Calculated properties

- atomic I adsorbed on Ni/Si-terminated NiSi(111) precovered with 1.9 acac per nm², 1.54 nm² cell, acac: acetylacetonate: r2SCAN+rVV10//rev-vdW-DF2 (remark: the same calculation in rev-vdW-DF2 missed its lab check on clean surfaces) adsorption energy ΔE$_{ads}$ (exothermic negative) -2.92 eV
- SiH$_3$CH$_3$* on Si-terminated tetragonal MoSi$_2$(112) with O* preadsorbed at 12.1 nm⁻², supercell area of 1.24 nm²: r2SCAN+rVV10//rev-vdW-DF2 (remark: the same calculation in rev-vdW-DF2 missed its lab check on clean surfaces; the surface itself rearranges; the layer has a lower arrangement that the search missed; may include a further rebuilding of the surface) adsorption energy ΔE$_{ads}$ (exothermic negative) -0.65 eV
- CH$_3$ on CH$_2$CHCH$_2$/Rh(211) at a precoverage of 2.8 CH$_2$CHCH$_2$/nm², supercell area of 1.07 nm²: optB88-vdW//rev-vdW-DF2 (remark: the same calculation in rev-vdW-DF2 missed its lab check on clean surfaces) adsorption energy ΔE$_{ads}$ (exothermic negative) -1.95 eV, adsorption energy difference from the bare surface (positive if weaker) 0.39 eV
- CF$_2$ on an AlN(10$\bar{1}$0) slab terminated by one OH per top Al atom and one H per top N atom, adsorbed as the whole molecule, 1.08 per square nanometre: rev-vdW-DF2//r2SCAN+rVV10 (remark: not checked against measurements; the surface is metastable, as it has a lower form; at best metastable, as a reacted form is lower in r2SCAN+rVV10) adsorbate binding energy E$_b$ (more negative = stronger binding) -0.43 eV
- adsorbed CH$_2$CHNH$_2$ on Al-terminated Ni$_2$Al$_3$(10$\bar{1}$1): optB88-vdW//rev-vdW-DF2 (remark: the same calculation in rev-vdW-DF2 missed its lab check) adsorption energy ΔE$_{ads}$ (exothermic negative) -2.35 eV, ΔE$_f$ (vs. CH$_4$(g), NH$_3$(g), H$_2$(g)) 0.41 eV
- SiH$_3$CH$_3$ on the Si-terminated (10$\bar{1}$2) surface of NbSi$_2$ precovered with 16.3 F/nm², supercell area of 1.53 nm²: optB88-vdW//rev-vdW-DF2 (remark: the same calculation in rev-vdW-DF2 missed its lab check on clean surfaces; the surface itself rearranges; it may split as it lands; the layer has a lower arrangement that the search missed; may include a further rebuilding of the surface) adsorption energy ΔE$_{ads}$ (exothermic negative) -0.41 eV
- NH3 adsorbed on Al/Cu-terminated η2-CuAl(001) (axes b < c < a): optB88-vdW//rev-vdW-DF2 (remark: the same calculation in rev-vdW-DF2 missed its lab check) adsorption energy ΔE$_{ads}$ (exothermic negative) -1.12 eV
- Mo(C$_6$H$_6$)(CO)$_3$ on CO/Mo(110) at a precoverage of 9.1 CO/nm², supercell area of 1.75 nm²: optB88-vdW//rev-vdW-DF2 (remark: the same calculation in rev-vdW-DF2 missed its lab check on clean surfaces) adsorption energy ΔE$_{ads}$ (exothermic negative) -4.67 eV